{"compound": "Ba2SrSn3O9", "space_group": "P-3m1", "system": "N substituting for O (4-fold site), 1 in 18", "method": "BLYP", "remark": "doubtful: it includes the strain energy of another functional's geometry", "energy of substitution [eV]": 4.61}
{"compound": "ScAl2Ga3As6", "space_group": "P31m, no. 157", "system": "Mg_{Al}, 1 out of 6", "method": "PBE+D3(BJ)-ATM", "remark": "doubtful", "energy of substitution [eV]": 0.87}
{"compound": "ZnN2H4Se", "space_group": "P21, no. 4", "system": "Cu_{Zn}, 1 out of 4", "method": "r2SCAN", "remark": "doubtful: the cell isn't fully relaxed", "energy of substitution [eV]": 1.93}
{"compound": "Zn5SeTe4", "space_group": "R3m", "system": "Hg substituting for Zn (site 1 of 5), 1 in 20", "method": "PBE", "remark": "doubtful: it includes the strain energy of another functional's geometry", "energy of substitution [eV]": 0.82}
{"compound": "Si4GeC3", "space_group": "P-43m, no. 215", "system": "N_{Ge}, 1 out of 4", "method": "PBE", "remark": "doubtful: it includes the strain energy of another functional's geometry", "energy of substitution [eV]": -4.61}
{"compound": "NbWCN", "space_group": "Pmm2, no. 25", "system": "Zr_{W}, -4.5% biaxial strain in the (010) plane (indexed on the ordered cell), 1 in 8", "method": "SevenNet-0 (machine-learned potential)", "energy of substitution [eV]": -1.75}
{"compound": "rutile-type silica", "system": "Ag_{Si}, 1 out of 8", "method": "r2SCAN", "remark": "doubtful: it includes the strain energy of another functional's geometry", "energy of substitution [eV]": 11.21}
{"compound": "Co3PtSi4", "space_group": "R3, no. 146", "system": "Ga_{Co}, 1 out of 12", "method": "r2SCAN", "remark": "doubtful: it includes the strain energy of another functional's geometry", "energy of substitution [eV]": 3.20}